DFT results

An F atom (in F3S; bonded to S; F-S 1.60 Å) of reacted SF4 (split into F3S (on O) and F (on Al)) on bare α-Al2O3 (0001) substrate (coverage 0.73 per nm²) was studied in PBEsol ΔSCF on r2SCAN+rVV10 geometries (remark: not checked against measurements; other products may be lower), where its F 1s core-level shift vs. the mean of the 4 F atoms bonded to S in gas-phase SF4 equals -1.92 eV.

The Li–F complex (Li_{Mg}–F_{O}) in Mg1 O1 (Fm-3m) (charge 0, atom: F with 5 Mg at 2.12 to 2.19 Å and 1 Li at 2.34 Å, part of the defect) was studied in PBEsol ΔSCF on r2SCAN geometries (remark: such values missed their lab check, which had only other elements), where its ΔE_B(F 1s) relative to F_O (q = +1) equals -0.66 eV.

An F atom (bonded to C; one of 2 alike) of intact adsorbed CHF3 on clean monoclinic HfO2(-111) surface (coverage 0.76 per nm²) was studied in PBEsol ΔSCF on r2SCAN+rVV10 geometries (remark: not checked against measurements), where its ΔBE(F 1s) vs. F bonded to C in CHF3(g) equals -0.44 eV.

An F atom (bonded to 3 Rh of the surface; one of 2 alike) of reacted ClF3 (split into Cl (on Rh) and 3 × F (on Rh)) on clean Rh(111) surface (coverage 1.01 per nm²) was studied in r2SCAN ΔSCF on r2SCAN+rVV10 geometries (remark: not checked against measurements; other products may be lower), where its ΔE_B(F 1s) + Φ(adsorbate-free surface), relative to the average over 3 F bonded to Cl in gaseous ClF3 equals -5.41 eV, its initial-state part of the F 1s shift (relative to F bonded to Cl in gaseous ClF3, a mean over 3 such atoms, after adding the adsorbate-free surface's work function) equals -1.70 eV and its final-state (screening) part of the F 1s shift (relative to F bonded to Cl in gaseous ClF3, a mean over 3 such atoms, after adding the adsorbate-free surface's work function) equals -3.71 eV.

An F atom (bonded to Cl; accepting an H bond from O) of intact adsorbed ClF3 on hydroxylated monoclinic ZrO2(-111), with 4.5 bridging OH per nm² (coverage 0.75 per nm²) was studied in PBEsol ΔSCF on r2SCAN+rVV10 geometries (remark: not checked against measurements; at best metastable, as a reacted form is lower; less sure, as electrons probably drifted into a level that the hole pulls down), where its F 1s core-level shift relative to F bonded to Cl in gas-phase ClF3 (heavy-atom neighbor at 1.71 Å) equals -2.60 eV.

Within r2SCAN ΔSCF on r2SCAN+rVV10 geometries, an F atom (bonded to Si; one of 2 alike) of intact adsorbed SiF4 on clean anatase-TiO2(101) slab (coverage 0.86 per nm²) (remark: not checked against measurements; at best metastable, as a reacted form is lower) is found to have a ΔBE(F 1s) vs. F bonded to Si in SiF4(g) of -3.04 eV, a F 1s binding-energy shift excluding final-state relaxation, relative to F bound to Si in gaseous SiF4 of -1.50 eV and an electronic relaxation part of the fluorine 1s XPS shift, referenced to F attached to Si in SiF4 vapour of -1.54 eV.

An F atom (bonded to Al of the surface; one of 2 alike) of reacted XeF2 (split into Xe (with no bond to the surface) and 2 × F (on Al)) on clean Al(111) surface (coverage 0.91 per nm²) was studied in RPBE ΔSCF on r2SCAN+rVV10 geometries (remark: not checked against measurements; other products may be lower), where its F 1s binding energy shift relative to F bonded to Xe in gas-phase XeF2 (work function of the adsorbate-free surface added) equals -3.52 eV.

An F atom (in C4HF5, which has no bond to the surface; bonded to C; F-C 1.34 Å) of reacted hexafluorobutadiene (split into C4HF5 (with H from the slab, with no bond to the surface) and HF (with H from the slab, with no bond to the surface)) on TiN(111) with a mixed O/OH termination (O:OH = 2:1) filling all sites of the next N layer (coverage 1.08 per nm²) was studied in PBEsol ΔSCF on r2SCAN+rVV10 geometries (remark: not checked against measurements; an idealized termination; other products may be lower; a charge-transfer final state, so the main line may lie higher), where its ΔE_B(F 1s) + Φ(adsorbate-free surface), relative to gaseous C4F6 F bonded to C at 1.35 Å equals -2.91 eV.

An F atom (in C4HF6; bonded to C; F-C 1.31 Å; one of 2 alike) of reacted hexafluorobutadiene (turned into C4HF6 (with H from the slab, on Ru)) on Ru(0001)-(1×1)-H with H in all fcc hollows (coverage 0.99 per nm²) was studied in PBEsol ΔSCF on r2SCAN+rVV10 geometries (remark: not checked against measurements; other products may be lower), where its ΔE_B(F 1s) + Φ(adsorbate-free surface), relative to gaseous C4F6 F bonded to C at 1.31 Å equals -2.13 eV.

Within r2SCAN ΔSCF on r2SCAN+rVV10 geometries, an F atom (bonded to C; F-C 1.30 Å; one of 2 alike) of intact adsorbed hexafluorobutadiene on bare AlN(10-10) (coverage 1.08 per nm²) (remark: not checked against measurements; at best metastable, as a reacted form is lower) is found to have a core-level F 1s binding-energy shift relative to F bonded to C in gaseous C4F6, F-C 1.31 Å of -1.22 eV, an initial-state part of the F 1s shift (relative to F bonded to C in gaseous C4F6, F-C 1.31 Å) of -0.20 eV and a final-state (screening) part of the F 1s shift (relative to F bonded to C in gaseous C4F6, F-C 1.31 Å) of -1.02 eV.

An F atom (bonded to C; one of 6 alike) of intact adsorbed hexafluoroacetylacetone (enol) on bare Ge(100), with buckled dimers (p(2×2)) (coverage 0.78 per nm²) was studied in r2SCAN ΔSCF on r2SCAN+rVV10 geometries (remark: not checked against measurements), where its core-level F 1s binding-energy shift relative to F bonded to C in gaseous Hhfac, a mean over 6 such atoms equals -2.23 eV, its initial-state part of the F 1s shift (relative to F bonded to C in gaseous Hhfac, a mean over 6 such atoms) equals -0.60 eV and its final-state (screening) part of the F 1s shift (relative to F bonded to C in gaseous Hhfac, a mean over 6 such atoms) equals -1.63 eV.

Within HSE06 ΔSCF on r2SCAN+rVV10 geometries, an F atom (in F6Mo; bonded to Mo, and to Si of the surface) of reacted MoF6 (split into F5Mo (on Ge) and F (on Si)) on Si0.5Ge0.5(100), with OH on each dimer's Si and H on its Ge, on alternate sides of the row (coverage 0.82 per nm²) (remark: not checked against measurements; one random arrangement of the alloy; other products may be lower) is found to have a ΔBE(F 1s) vs. F bonded to Mo in MoF6(g) of -2.62 eV.

An F atom (in a molecule with no bond to the surface; bonded to Si; accepting an H bond from O) of intact adsorbed SiMe3F on a-SiO2 (4.1 OH/nm²) (coverage 0.69 per nm²) was studied in PBEsol ΔSCF on r2SCAN+rVV10 geometries (remark: not checked against measurements; one small patch, and a learned potential made the glass; the surface is metastable, as it has a lower form), where its core-level F 1s binding-energy shift (relative to F bonded to Si in gaseous SiMe3F) equals -0.24 eV.

An F atom (bonded to Cl; accepting an H bond from N; one of 3 alike) of intact adsorbed ClF3 on Si(100)-(2×1) with one NH2 and one H coadsorbed on each dimer in a non-alternating arrangement along the row (coverage 0.85 per nm²) was studied in HSE06 ΔSCF on r2SCAN+rVV10 geometries (remark: not checked against measurements; at best metastable, as a reacted form is lower; less sure, as electrons probably drifted into a level that the hole pulls down), where its F 1s core-level shift vs. the mean of the 3 F atoms bonded to Cl in gas-phase ClF3 equals -5.00 eV.

An F atom (bonded to C, and to Ti of the surface) of intact adsorbed CH3F on bare C54-phase TiSi2(001) (coverage 0.64 per nm²) was studied in RPBE ΔSCF on r2SCAN+rVV10 geometries (remark: not checked against measurements; the thin slab distorts; the surface is metastable, as it has a lower form), where its F 1s binding energy shift relative to F bonded to C in gas-phase CH3F (work function of the adsorbate-free surface added) equals -1.59 eV.

An F atom (bonded to 2 In of the surface) of reacted F2 (split into 2 × F (on In)) on clean (111) facet of bixbyite-structured In2O3 (coverage 0.56 per nm²) was studied in PBEsol ΔSCF on r2SCAN+rVV10 geometries (remark: not checked against measurements; other products may be lower), where its ΔBE(F 1s) vs. F bonded to F in F2(g) equals -8.03 eV.